First-principles data

formula & symmetry & system & theory & remark & result \\
\hline
CdSe & F-43m, #216 & [100] tensile deformation with full transverse and shear relaxation & DFT-r2SCAN & - & true tensile stress (at 15% tensile strain) 5.57 GPa; true tensile stress (at 17.5% tensile strain) 6.82 GPa; true tensile stress (at 20% tensile strain) 8.13 GPa; true tensile stress (at 22.5% tensile strain) 9.47 GPa; true tensile stress (at 25% tensile strain) 10.8 GPa \\
NiSi2 & Fm-3m, #225 & C1 (fluorite) structure, fully relaxed tensile deformation in the [100] direction & RPBE & - & true tensile stress (at 1% tensile strain) 0.63 GPa; true tensile stress (at 2.5% tensile strain) 1.68 GPa; true tensile stress (at 5% tensile strain) 3.71 GPa; true tensile stress (at 7.5% tensile strain) 5.53 GPa; true tensile stress (at 10% tensile strain) 7.34 GPa; true tensile stress (at 12.5% tensile strain) 9.22 GPa \\
ZrO2 & Pca2_1, #29 & polar orthorhombic, axes b < c < a, uniaxial tension along [001], other stresses relaxed & RPBE & - & true tensile stress (at 1% tensile strain) 3.02 GPa; true tensile stress (at 2.5% tensile strain) 7.43 GPa; true tensile stress (at 3.8% tensile strain) 10.8 GPa; true tensile stress (at 4.4% tensile strain) 12.1 GPa \\
P & Cmce & black-phosphorus-type structure, axes a < c < b, in tension along [100], other stresses relaxed & r²SCAN+rVV10 & past the first instability in r2SCAN+rVV10 & true tensile stress (at 22.5% tensile strain) 19.6 GPa; true tensile stress (at 25% tensile strain) 20.0 GPa; true tensile stress (at 27.5% tensile strain) 19.9 GPa; true tensile stress (at 30% tensile strain) 19.4 GPa \\
WC & P-6m2, #187 & WC-type crystal, 1D strain normal to (0001), transverse cell dimensions held constant & RPBE & past the first instability in r2SCAN & true tensile stress (at 33% tensile strain) 98.3 GPa \\
Ru & P63/mmc & ordered alloy with Co on 1 of 16 Ru sites, neutral Ru15Co cell of symmetry P-6m2, in tension along [0001], other stresses relaxed & DFT-PBEsol & may be of another magnetic state & true tensile stress (at 1% tensile strain) 5.77 GPa; true tensile stress (at 2.5% tensile strain) 13.9 GPa; true tensile stress (at 5% tensile strain) 26.0 GPa; true tensile stress (at 7.5% tensile strain) 36.3 GPa; true tensile stress (at 8.8% tensile strain) 40.4 GPa; true tensile stress (at 10% tensile strain) 43.8 GPa \\
TiAl & P4/mmm & L10 structure, in uniaxial strain normal to (100), lateral lattice held & RPBE & - & true tensile stress (at 18% tensile strain) 19.7 GPa \\
TiB2 & P6/mmm, #191 & AlB2 prototype, [2-1-10] tensile loading, all other stresses zero & RPBE & - & true tensile stress (at 1% tensile strain) 5.90 GPa; true tensile stress (at 2.5% tensile strain) 14.2 GPa; true tensile stress (at 5% tensile strain) 26.6 GPa; true tensile stress (at 7.5% tensile strain) 37.3 GPa; true tensile stress (at 10% tensile strain) 46.3 GPa; true tensile stress (at 12.5% tensile strain) 53.6 GPa \\
Pd2Si & P-62m, #189 & Fe2P prototype, [10-10] tensile loading, all other stresses zero & RPBE & the structure may change to another form before the highest stress; past the first instability in r2SCAN & true tensile stress (at 45% tensile strain) 11.7 GPa; true tensile stress (at 47.5% tensile strain) 11.8 GPa; true tensile stress (at 50% tensile strain) 11.7 GPa; true tensile stress (at 52.5% tensile strain) 11.6 GPa \\
ScN & Fm-3m & in tension along [100], other stresses relaxed & DFT-PBEsol & past the first instability in r2SCAN & true tensile stress (at 5% tensile strain) 14.2 GPa; true tensile stress (at 7.5% tensile strain) 18.4 GPa; true tensile stress (at 10% tensile strain) 21.3 GPa; true tensile stress (at 12.5% tensile strain) 23.2 GPa; true tensile stress (at 15% tensile strain) 24.2 GPa; true tensile stress (at 17.5% tensile strain) 24.7 GPa \\
PdSi & Pnma, #62 & isostructural with MnP, axes chosen so that b < a < c, pulled parallel to [100], only the axial stress nonzero & DFT-PBEsol & past the first instability in r2SCAN & true tensile stress (at 15% tensile strain) 12.1 GPa; true tensile stress (at 17.5% tensile strain) 13.6 GPa; true tensile stress (at 20% tensile strain) 14.6 GPa; true tensile stress (at 21.4% tensile strain) 14.8 GPa; true tensile stress (at 22% tensile strain) 14.8 GPa; true tensile stress (at 22.5% tensile strain) 14.7 GPa \\
CaO & Fm-3m, #225 & [111] tensile deformation with full transverse and shear relaxation & DFT-PBEsol & past the first instability in r2SCAN & true tensile stress (at 50% tensile strain) 52.3 GPa \\
VN & Fm-3m & in tension along [111], other stresses relaxed & DFT-r2SCAN & in r2SCAN the structure is unstable, or nearly so, even before it's strained & true tensile stress (at 15% tensile strain) 43.8 GPa; true tensile stress (at 17.5% tensile strain) 51.9 GPa; true tensile stress (at 20% tensile strain) 60.3 GPa; true tensile stress (at 22.5% tensile strain) 68.5 GPa; true tensile stress (at 25% tensile strain) 76.1 GPa; true tensile stress (at 27.5% tensile strain) 82.8 GPa \\
GaAs & F-43m, #216 & ordered Mn-for-Ga substitution (1 per 8 Ga sites), charge-neutral Ga7MnAs8 cell with F-43m symmetry, under [111] uniaxial tensile stress, remaining stresses zero & DFT-r2SCAN & - & true tensile stress (at 1% tensile strain) 1.15 GPa; true tensile stress (at 2.5% tensile strain) 2.74 GPa; true tensile stress (at 5% tensile strain) 5.30 GPa; true tensile stress (at 7.5% tensile strain) 7.67 GPa; true tensile stress (at 10% tensile strain) 9.81 GPa; true tensile stress (at 12.5% tensile strain) 11.5 GPa \\
ZrSi2 & Cmcm, #63 & C49, cell axes c < a < b, [010] tensile loading with transverse stresses relaxed to zero & RPBE & - & true tensile stress (at 1% tensile strain) 1.41 GPa; true tensile stress (at 2.5% tensile strain) 3.46 GPa; true tensile stress (at 5% tensile strain) 6.67 GPa; true tensile stress (at 7.5% tensile strain) 9.40 GPa; true tensile stress (at 10% tensile strain) 11.8 GPa; true tensile stress (at 12.5% tensile strain) 14.1 GPa \\
Si & P63/mmc & hexagonal-diamond structure, in tension along [0001], other stresses relaxed & DFT-r2SCAN & - & true tensile stress (at 1% tensile strain) 2.14 GPa; true tensile stress (at 2.5% tensile strain) 5.19 GPa; true tensile stress (at 5% tensile strain) 9.82 GPa; true tensile stress (at 7.5% tensile strain) 13.8 GPa; true tensile stress (at 10% tensile strain) 17.1 GPa; true tensile stress (at 12.5% tensile strain) 19.5 GPa \\